Computed values

bare (0001) surface of α-Al2O3, ordered monolayer of the carboxylic acid C3H6O2 (R-COOH → RCOO* + H*, R = ethyl, H* on a surface anion)
functional: r2SCAN+rVV10 on rev-vdW-DF2 geometries
remark: this kind of calculation missed its lab check; at one density or more, a surface atom has sunk, which raises the work function, and another form may be as low
packing density with the lowest energy per molecule among 2.56, 3.41 and 5.11: 3.41 molecules/nm²

gas-phase DEA channel HfCl(NH2) + e⁻ → HfCl + NH2⁻
functional: CCSD(T)//ωB97X-D3(BJ)
remark: not checked against measurements; the spin-orbit correction may lower a closed shell slightly too much
thermodynamic threshold energy at 0 K: 3.85 eV